Simulation summary

compound, space group, method, magnetic moment per atom [μ_B/atom]
BaTi2V2O9, Pmmn, DFT-r2SCAN, 0.14
CaFe2PbO6, P4/mmm, DFT-PBE, 0.73
CoCu2, Fm-3m, DFT-r2SCAN, 0.69
Li4Fe3O6, P1, PBE+U, 0.00